DFT results

Crystal & Space group & Method & Remark & Result \\
\hline
Cl$_6$GaY & R$\bar{3}$ & DFT-r2SCAN & - & effective mass of electrons 0.94 m_0 \\
Bi$_3$FeLa$_2$Rh$_4$ & P$\bar{4}$m2 & N12 & not the ground state & average volume per atom 21.5 Å^3/atom \\